[DFT (PBEsol)] H8N2ClF in F-43m, cubic (remark: doubtful: the cell and its end members may not have kept one structure): energy relative to the composition-weighted average of H4NF and H4NCl in their P-43m forms = 41.44 meV/atom